Simulation summary

compound & symmetry & method & mean Ba–neighbor distance (2 nearest neighbors) [angstrom] & mean Sr–neighbor distance (2 nearest neighbors) [angstrom] \\
\hline
Ba3SrCu2As2O2 & Pm, no. 6 & HSE06 & 2.738 & 2.701 \\